Simulation summary

| formula | space group | case | theory | remark | result |
|---|---|---|---|---|---|
| MgZrTeO$_6$ | P312 | +3% biaxial (11$\bar{2}$0) strain at constant perpendicular cell length | PET-MAD-S 1.6+D3(BJ) (machine-learned potential) | without LO-TO splitting | highest-frequency Γ mode without LO–TO splitting 657 cm⁻¹ |
| Co$_6$ZnGaPb$_4$ | P6/mmm | - | PET-OMat-S (machine-learned potential) | - | mean atomic volume 17.7 Å3/atom |